a Si vacancy near the interface of SiO2 on the polar faces of 4H-SiC (model 4), 1.3 Å into the 4H-SiC from interface 2, the C face, (000-1), of 4H-SiC against SiO2, at a site bonded to 4 C | hybrid DFT (HSE06) (remark: one site in one model; this method missed its lab check) | C-13 A_iso for the atom with the most unpaired spin in the -3 charge state: 165.5 MHz